DFT results

diyttrium carbide (Y2C) in Fd-3m, (001) surface, 5.1 Å film | HSE06 hybrid DFT | ionization energy 2.9 eV